Al3Zr3C5 (P63/mmc) by LDA → magnetic moment 0.00 μB/atom
Hf2Ga3Al (Cmmm) by r2SCAN → density 9.54 g/cm³, energy above competing phases 26 meV/atom, cohesive energy 4.62 eV/atom, states at Fermi level 0.29 per eV per atom
Ti2Hf3Ge3(0001) slab (P63/mcm) by the study of adsorption in HSE06+D4 (starting from r2SCAN's structures) → adsorption energy of H by HSE06+D4 -1.77 eV, adsorption energy of N by HSE06+D4 -3.12 eV, adsorption energy of H less that of N by HSE06+D4 1.35 eV
PbZr4C2 (Cmcm) by r2SCAN+rVV10 → volume 17.5 Å³/atom
NaV2O4 (C2/c) by r2SCAN+U (remark: the magnetic order is undecided) → largest atomic moment 1.17 μB, magnetisation 0.42 T, lead of parallel spins over the best other order 0.0 meV per magnetic atom
Y2AgS (Cmcm), (101) surface by r2SCAN → work function 3.10 eV
AlCd2AgTe4 (I-42m) by r2SCAN → bulk modulus 43 GPa
GaY6Te3Se2 (C2/m), temperature: 300, mass of: Se, mass: 300.0 by Boltzmann equation in r2SCAN+rVV10, with Se's mass set to 300 (remark: without scattering by electrons; metallic, and in good metals electrons carry most of the heat; the lattice part leaves out scattering by electrons, so may be too high) → mean lattice thermal conductivity at 300 K by the Boltzmann equation in r2SCAN, with one element's mass changed 6.65 W/(m K), lattice thermal conductivity in its best direction at 300 K by the Boltzmann equation in r2SCAN, with one element's mass changed 8.06 W/(m K), lattice thermal conductivity in its worst direction at 300 K by the Boltzmann equation in r2SCAN, with one element's mass changed 5.82 W/(m K), ratio of the best direction's lattice thermal conductivity to the worst's at 300 K by the Boltzmann equation in r2SCAN, with one element's mass changed 1.38, mean lattice thermal conductivity with one isotope of each element at 300 K by the Boltzmann equation in r2SCAN, with one element's mass changed 6.92 W/(m K), lattice thermal conductivity along a at 300 K by the Boltzmann equation in r2SCAN, with one element's mass changed 7.38 W/(m K)
Tb5SnTe4 (I4/m) by r2SCAN+rVV10 → density 8.09 g/cm³, energy above competing phases 4 meV/atom, states at Fermi level 0.42 per eV per atom
Cr47MoC48 (P-62m) by r2SCAN → magnetic moment 0.00 μB/atom
Y18AgCu5Si6S42 (R3) by r2SCANh → computed band gap 2.69 eV
ReCr7N16 (P-6m2) by r2SCAN → formation energy -0.28 eV/atom
ThGe3 (Pm-3m) by r2SCAN → bulk modulus 92 GPa
Al3BC3 (P63/mmc), (10-10) surface by the study of adsorption in HSE06+D4 (starting from r2SCAN's structures) → adsorption energy of H by HSE06+D4 -0.06 eV
Ga3O3N (R-3m), neutral N vacancy, N-rich conditions by r2SCAN → formation energy 3.43 eV
MnMg3O4 (I4/mmm), ion: Li, by: interstitial, directions: 1 by a search for hops corrected in HSE06 (with a learned potential, which alone relaxed some or all structures) → migration barrier for interstitial Li along the easiest path, by HSE06 1.174 eV
GeAsTe2 (P4/mmm), (101) surface by r2SCAN+rVV10 → surface energy 0.24 J/m2
Rb2In2B2P4O18H2 (P-1) by r2SCAN → computed band gap 5.07 eV
Ni2Gd3Si2N3 (I4/mmm), neutral N vacancy by r2SCAN → change of the net moment by a vacancy 0.64 μB
Ca2Al2O5 (Ima2) by r2SCAN+U, scaled to measurement → energy of Mn²⁺'s emission from r2SCAN+U 1.92 eV
C6H8N4 (P21/c) by r2SCAN → formation energy -0.08 eV/atom
platinum ditelluride (P-3m1) by vdW-DF3-opt2 → density 9.98 g/cm³, energy above competing phases -74 meV/atom, states at Fermi level 0.46 per eV per atom [observed: density 10.16 g/cm³ (moncheite)]
Zn8Cu4Ca (I4/mmm) by r2SCAN → magnetic moment 0.00 μB/atom
Ga3Ta2Zr3(11-22) slab (P63/mcm) by r2SCAN+rVV10 → surface energy 2.44 J/m2